{"formula": "W2VSnTe8", "sg": "P3m1", "xc": "r²SCAN+rVV10", "remark": "doubtful", "heat of formation [eV atom⁻¹]": -0.01}
{"formula": "AgAuSn", "sg": "F-43m", "xc": "WC", "heat of formation [eV atom⁻¹]": -0.08}
{"formula": "intermetallic Pt₃Sn", "sg": "Fm3̄m", "xc": "DFT (PBEsol)", "heat of formation [eV atom⁻¹]": -0.24, "lab value": "Pt3Sn (phase not stated): formation enthalpy -0.52 eV/atom"}
{"formula": "ZrHf2Se6", "sg": "P-31m", "xc": "r²SCAN+D3(BJ)", "heat of formation [eV atom⁻¹]": -1.57}
{"formula": "lanthanum tantalum niobium oxide (La₂TaNbO₈)", "sg": "P2", "xc": "DFT (PBEsol)", "heat of formation [eV atom⁻¹]": -3.30}
{"formula": "In₃PAs₂", "sg": "P4/mmm", "xc": "DFT (PBEsol)", "remark": "doubtful: the cell's symmetry or starting geometry may have kept it from a lower structure", "heat of formation [eV atom⁻¹]": 0.20}
{"formula": "CuSnAs", "sg": "R-3m", "xc": "rev-vdW-DF2", "heat of formation [eV atom⁻¹]": 0.06}
{"formula": "cobalt manganese niobium oxide (CoMn₂NbO₆)", "sg": "P1", "xc": "DFT (PBEsol)", "heat of formation [eV atom⁻¹]": -1.74}
{"formula": "tungsten germanide (W₃Ge₄)", "sg": "I4/mmm", "xc": "DFT (PBEsol)", "heat of formation [eV atom⁻¹]": -0.02}
{"formula": "ruthenium monosilicide (RuSi)", "sg": "Fm3̄m", "xc": "DFT (PBEsol)", "heat of formation [eV atom⁻¹]": 0.01, "lab value": "RuSi (phase not stated): formation enthalpy -67 kJ/mol (298 K)"}
{"formula": "hafnium cobalt nickel silicide (Hf₂CoNiSi₄)", "sg": "Pm", "xc": "hybrid DFT (HSE06)", "heat of formation [eV atom⁻¹]": -0.58}
{"formula": "intermetallic ScGa₂Al₂", "sg": "I4/mmm", "xc": "WC", "remark": "doubtful: it includes the strain energy of another functional's geometry", "heat of formation [eV atom⁻¹]": -0.26}
{"formula": "magnesium zinc mercury selenide (MgZn₂HgSe₄)", "sg": "Aem2", "xc": "DFT (r2SCAN)", "heat of formation [eV atom⁻¹]": -0.84}
{"formula": "intermetallic Nb₃Au₂", "sg": "I4/mmm", "xc": "SOGGA", "heat of formation [eV atom⁻¹]": -0.19}
{"formula": "zirconium platinum sulfide (ZrPt₂S₆)", "sg": "C2/m", "xc": "MS-PBEl", "remark": "doubtful: it includes the strain energy of another functional's geometry", "heat of formation [eV atom⁻¹]": -0.67}
{"formula": "intermetallic PdLi₈", "sg": "I4/mmm", "xc": "DFT (r2SCAN)", "heat of formation [eV atom⁻¹]": -0.12}